* C2ScV (R-3m), (10-10) surface plane, 4.4 Å thick: DFT-PBE WF 3.84 eV
* PbF4 (lead tetrafluoride) (I4/mmm), 2D form, 2L: PBE+D3(BJ) energy of cleavage 0.27 J/m2
* CN2Ti3 (P-3m1), (10-10) surface plane, 10.4 Å thick: DFT-PBEsol WF 3.86 eV
* AuSScSe (P3m1), 2D form, 1-layer slab: PBE+D3(BJ) (remark: doubtful) electron affinity (EA) 4.75 eV
* Mg5Se2Te3 (C2/m), neutral V_Te (site 2 of 2), 40-atom supercell, referenced to the pure elements: DFT-PBE ΔEf 2.82 eV
* Y8BiSb3S6 (P-6m2): DFT-r2SCAN (remark: doubtful: it includes the strain energy of another functional's geometry) ΔE_mix vs. P-6m2 Y4Sb2S3 and P-6m2 Y4Bi2S3 4.661 meV atom⁻¹
* CGe3Si2 (Cm), (010) surface plane, 7.2 Å thick: DFT-r2SCAN (remark: doubtful: it includes the strain energy of another functional's geometry) surface energy σ 1.10 J/m2
* Al5CoNi4 (P4/mmm), (110) surface plane, 4.0 Å thick: DFT-PBEsol WF 4.81 eV
* HgTe2Zn (R3m): PBE+D3(BJ) (remark: doubtful: it includes the strain energy of another functional's geometry) formation energy -0.20 eV atom⁻¹
* GeP6Si3Sn2, 2D form: PBE+D3(BJ) calculated band-gap energy 1.42 eV
* Al2C4Ta3Ti3 (P-3m1), neutral V_C (site 1 of 2), periodic cell with 48 atoms: DFT-PBE DOS within ~0.4 eV of EF 0.374 states/eV per atom
* Pb2ZrTiO6 (PZT 50/50) (Amm2), (010) surface plane, 12.0 Å thick: BLYP calculated lowest direct bandgap 2.513 eV